cubic InGa₂Sn₃ in Pn-3m, no. 224 by r²SCAN → density of states at the Fermi energy 0.49 per eV per atom
tetragonal MoRh₃Zn₂ in P4/mmm, no. 123 by r²SCAN → density of states at the Fermi energy 0.60 per eV per atom